| formula | space group | case | method | result |
|---|---|---|---|---|
| Cr3Al2Ge4 | C2 | double counting: fixed, bands: r2scan, kelvin: 600 | r2SCAN+DMFT at 600 K with a fixed double counting, paramagnetic, with an assumed rate for phonons | resistivity at 600 K by DMFT 235 μΩ cm |
| Ba6Gd2Te3O18 | I4/mmm | - | r²SCAN | shear modulus 59 GPa; Young's modulus 151 GPa |
| LiC5 | Cmmm | - | PBEsol with the coupling to phonons | Sommerfeld coefficient γ 3.08 mJ/(mol K²) |
| Tl3InSb2Te2Se4 | P2/m | - | r²SCAN | net magnetic moment 0.00 μB per atom |